* Ga₂O₃ (amorphous), Ga atom (with a share of the trapped electrons; neighbours O at 1.89, 1.89 and 1.92 Å; nearest metal Ga at 2.44 Å; 2.37 Å from the defect) at interstitial H (charge -1; as a hydroxyl; nearest metals Ga at 2.4 Å, Ga at 2.5 Å, Ga at 2.5 Å, Ga at 2.6 Å and Ga at 2.7 Å): LAK ΔSCF on r2SCAN geometries (remark: not checked against measurements; a learned potential made the glass; metals trap two of the electrons, and in HSE06 such forms are almost never as stable as charge +1; includes a lasting rearrangement of the glass; without the cell's charged background, about 0.2 eV higher per unit of positive charge) Ga 2p core-level binding energy shift relative to the Ga average in the defect-free film -0.38 eV
* amorphous InGaZnO4 (cooled at 270 K/ps), Ga atom (neighbours O at 1.87, 1.87 and 1.87 Å; H at 1.53 Å; nearest metal Zn at 3.02 Å; 1.53 Å from the defect) at an O vacancy holding one H (charge +1; as H on metal; the missing O was bonded to 1 In and 3 Zn; nearest metals Zn at 1.9 Å, Zn at 2.3 Å, In at 2.6 Å, Zn at 2.9 Å and Ga at 3.2 Å): LAK ΔSCF on r2SCAN geometries (remark: not checked against measurements; a learned potential made the glass; includes a lasting rearrangement of the glass; without the cell's charged background, about 0.2 eV higher per unit of positive charge) Ga 2p core-level binding energy shift relative to the Ga average in the defect-free film -0.79 eV
* amorphous Ga-Zn-O with Ga:Zn = 5:1, Ga atom (with a share of the trapped electrons; neighbours O at 1.83, 1.93 and 1.94 Å; nearest metal Ga at 2.58 Å; 1.51 Å from the defect) at an O vacancy (charge 0; the missing O was bonded to 3 Ga; nearest metals Ga at 1.4 Å, Ga at 1.5 Å, Ga at 2.1 Å, Ga at 3.2 Å and Ga at 3.3 Å): r2SCAN ΔSCF (remark: not checked against measurements; a learned potential made the glass) Ga 2p core-level binding energy shift relative to the Ga average in the defect-free film -0.49 eV
* GaN with SiO₂ films on its polar faces, Ga atom (bonded to 1 H at 1.54 Å and 3 O at 1.81 to 1.87 Å; bonded to the added H; 2.8 Å into the amorphous SiO2 from the interface at the N face (000-1) of GaN) at interstitial H (charge -1; 4.0 Å into the amorphous SiO2 from the interface at the N face (000-1) of GaN) in a stack: r2SCAN ΔSCF on HSE06 geometries (remark: atoms' shifts narrowly missed their lab check; one small model of the interface; atoms move off their sites) Ga 2p CLS vs. the same atom with the defect absent -0.98 eV
* amorphous In-Ga-Zn-O (In:Ga:Zn = 1:4:1), Ga atom (neighbours O at 1.88, 1.92, 1.93, 1.95 and 1.97 Å; nearest metal Ga at 2.93 Å; 2.12 Å from the defect) at an O vacancy (charge +2; the missing O was bonded to 3 Ga; nearest metals Ga at 1.8 Å, Ga at 2.1 Å, Ga at 2.3 Å, In at 2.8 Å and Ga at 3.3 Å): LAK ΔSCF on r2SCAN geometries (remark: not checked against measurements; a learned potential made the glass; includes a lasting rearrangement of the glass; without the cell's charged background, about 0.2 eV higher per unit of positive charge) Ga 2p core-level binding energy shift relative to the Ga average in the defect-free film 0.13 eV
* amorphous In-Ga-Zn-O (In:Ga:Zn = 1:1:2), Ga atom (neighbours O at 1.79, 1.84, 1.92 and 1.95 Å; nearest metal Zn at 2.73 Å; 2.45 Å from the defect) at interstitial H (charge +1; as a hydroxyl; nearest metals Ga at 2.5 Å, Zn at 2.6 Å, Zn at 2.6 Å, Ga at 2.7 Å and In at 2.7 Å): LAK ΔSCF on r2SCAN geometries (remark: not checked against measurements; a learned potential made the glass; without the cell's charged background, about 0.2 eV higher per unit of positive charge) Ga 2p core-level binding energy shift relative to the Ga average in the defect-free film 0.14 eV
* amorphous In-Ga-Zn-O (In:Ga:Zn = 1:2:1), Ga atom (neighbours O at 1.85, 1.92, 1.93 and 2.03 Å; H at 1.67 Å; nearest metal Zn at 2.84 Å; 1.67 Å from the defect) at interstitial H (charge -1; as H on metal; nearest metals Ga at 1.7 Å, Zn at 1.7 Å, Ga at 2.5 Å, Zn at 2.7 Å and Ga at 3.0 Å): LAK ΔSCF on r2SCAN geometries (remark: not checked against measurements; a learned potential made the glass; usually not the lowest form at this charge; includes a lasting rearrangement of the glass; without the cell's charged background, about 0.2 eV higher per unit of positive charge) Ga 2p core-level binding energy shift relative to the Ga average in the defect-free film 0.17 eV
* amorphous In-Ga-Zn oxide (In:Ga:Zn = 1:3:2), Ga atom (neighbours O at 1.79, 1.84, 1.86 and 1.87 Å; nearest metal Ga at 2.90 Å), defect-free, quenched sample 2: LAK ΔSCF on r2SCAN geometries (remark: not checked against measurements; a learned potential made the glass) Ga 2p core-level binding energy shift relative to the Ga average in the defect-free film 0.33 eV
* amorphous Ga-Zn-O with Ga:Zn = 1:5, Ga atom (neighbours O at 1.81, 1.83 and 1.91 Å; H at 1.59 Å; nearest metal Zn at 2.87 Å; 1.59 Å from the defect) at an O vacancy holding one H (charge +1; as H on metal; the missing O was bonded to 2 Ga and 1 Zn; nearest metals Ga at 1.7 Å, Zn at 1.8 Å, Ga at 3.0 Å, Zn at 3.5 Å and Zn at 3.5 Å): r2SCAN ΔSCF (remark: not checked against measurements; a learned potential made the glass; includes a lasting rearrangement of the glass; without the cell's charged background, about 0.2 eV higher per unit of positive charge) Ga 2p core-level binding energy shift relative to the Ga average in the defect-free film 0.15 eV
* amorphous In-Ga-O with In:Ga = 1:5, Ga atom (neighbours O at 1.82, 1.84, 2.05 and 2.07 Å; H at 1.68 Å; nearest metal Ga at 2.97 Å; 1.68 Å from the defect) at an O vacancy holding one H (charge -1; as H on metal; the missing O was bonded to 3 Ga; nearest metals Ga at 1.8 Å, Ga at 1.9 Å, Ga at 2.2 Å, Ga at 3.3 Å and Ga at 3.9 Å): HSE06 ΔSCF on r2SCAN geometries (remark: not checked against measurements; a learned potential made the glass; metals trap two of the electrons, and in HSE06 such forms are almost never as stable as charge +1; without the cell's charged background, about 0.2 eV higher per unit of positive charge) Ga 2p core-level binding energy shift relative to the Ga average in the defect-free film 0.04 eV
* amorphous In-Ga-Zn-O (In:Ga:Zn = 1:3:6), Ga atom (with a share of the trapped electrons; neighbours O at 1.86, 1.89 and 1.97 Å; nearest metal Ga at 2.58 Å; 1.31 Å from the defect) at an O vacancy (charge 0; the missing O was bonded to 2 Ga and 1 Zn; nearest metals Ga at 1.3 Å, Ga at 1.3 Å, Zn at 3.0 Å, Zn at 3.0 Å and Zn at 3.5 Å): HSE06 ΔSCF on r2SCAN geometries (remark: not checked against measurements; a learned potential made the glass; includes a lasting rearrangement of the glass) Ga 2p core-level binding energy shift relative to the Ga average in the defect-free film -0.54 eV
* amorphous In-Ga-Zn-O (In:Ga:Zn = 2:3:1), metal atom (of those within 4 Å) whose 1s level changes most at an O vacancy (charge +2): HSE06 ΔSCF on r2SCAN geometries (remark: not checked against measurements; a learned potential made the glass; without the cell's charged background, about 0.2 eV higher per unit of positive charge; some sites include a lasting rearrangement of the glass) mean shift in Ga 2p core-electron binding energy (ΔCEBE) across 6 sites where the atom is gallium, measured from that element's average in the defect-free film 0.31 eV, Ga 2p binding energy minus its mean value in the defect-free film (minimum over 6 Ga sites) -0.44 eV, shift in Ga 2p core-electron binding energy (ΔCEBE) from the Ga average of the film without defects, maximum of 6 gallium sites 0.70 eV
* amorphous In-Ga-O with In:Ga = 2:1, Ga atom (with a share of the trapped electrons; neighbours O at 1.90, 1.91 and 1.99 Å; nearest metal In at 2.60 Å; 4.14 Å from the defect) at interstitial H (charge -1; as a hydroxyl; nearest metals In at 2.4 Å, In at 2.5 Å, In at 2.6 Å, Ga at 2.8 Å and In at 3.1 Å): LAK ΔSCF on r2SCAN geometries (remark: not checked against measurements; a learned potential made the glass; the structure isn't a minimum in HSE06; it may ionize in a larger cell; metals trap two of the electrons, and in HSE06 such forms are almost never as stable as charge +1; without the cell's charged background, about 0.2 eV higher per unit of positive charge) Ga 2p core-level binding energy shift relative to the Ga average in the defect-free film -0.81 eV
* GaN, point defect Gaᵢ, charge +3, atom: Ga with 6 N at 1.95 to 2.49 Å and 6 Ga at 2.41 to 2.58 Å, part of the defect: HSE06 ΔSCF on r2SCAN geometries (remark: such values missed their lab check, which had only other elements) Ga 2p core-level shift relative to the perfect crystal 2.98 eV